DFT results

formula	space group	method	result
orthorhombic strontium yttrium gold silicide (SrYAuSi3)	Fmmm, #69	r2SCAN	resistivity–mean free path product along the worst axis 29.6 ×10⁻¹⁶ Ω m²
tetragonal Ti-W-Mn compound Ti3WMn2	P4/mmm, #123	r2SCAN	resistivity–mean free path product along the worst axis 43.5 ×10⁻¹⁶ Ω m²
monoclinic lanthanum nickel germanide (La3Ni7Ge4)	C2/m, #12	r2SCAN	resistivity–mean free path product along the worst axis 31.3 ×10⁻¹⁶ Ω m²
trigonal calcium rhodium phosphide (CaRh2P2)	P-3m1, #164	r2SCAN	resistivity–mean free path product along the worst axis 20.8 ×10⁻¹⁶ Ω m²
monoclinic barium zinc germanide (Ba3Zn2Ge2)	C2/m, #12	r2SCAN	resistivity–mean free path product along the worst axis 61.9 ×10⁻¹⁶ Ω m²
tetragonal Ca-La-Pd-Ga compound CaLaPd5Ga2	P4/mmm, #123	r2SCAN	resistivity–mean free path product along the worst axis 24.2 ×10⁻¹⁶ Ω m²
WNi2Rh2	C2/m	r2SCAN	resistivity–mean free path product along the worst axis 10.5 ×10⁻¹⁶ Ω m²; spin polarization of the current 15 %
monoclinic Ca-Cu-Zn compound Ca3CuZn3	C2/m, #12	r2SCAN	resistivity–mean free path product along the worst axis 35.1 ×10⁻¹⁶ Ω m²
monoclinic La-Pt-In compound La3Pt4In7	C2/m, #12	r2SCAN	resistivity–mean free path product along the worst axis 38.3 ×10⁻¹⁶ Ω m²
tetragonal Ti-Ta-Fe compound Ti3TaFe2	P4/mmm, #123	r2SCAN	resistivity–mean free path product along the worst axis 18.5 ×10⁻¹⁶ Ω m²; spin polarization of the current 6 %
orthorhombic Sc-Ir-Sn compound ScIrSn2	Cmcm, #63	r2SCAN	resistivity–mean free path product along the worst axis 31.2 ×10⁻¹⁶ Ω m²
Y10B2Br15	P-1	r2SCAN+rVV10	resistivity–mean free path product along the worst axis 193 ×10⁻¹⁶ Ω m²
tetragonal V-W compound V8W	I4/mmm, #139	r2SCAN	resistivity–mean free path product along the worst axis 10.8 ×10⁻¹⁶ Ω m²
orthorhombic silver selenide (AgSe)	Cmcm, #63	r2SCAN+rVV10	resistivity–mean free path product along the worst axis 165 ×10⁻¹⁶ Ω m²
tetragonal technetium silicide (Tc5Si3)	I4/mcm, #140	r2SCAN	resistivity–mean free path product along the worst axis 18.4 ×10⁻¹⁶ Ω m²
Cu7Ge3	C2/m	r2SCAN	resistivity–mean free path product along the worst axis 10.8 ×10⁻¹⁶ Ω m²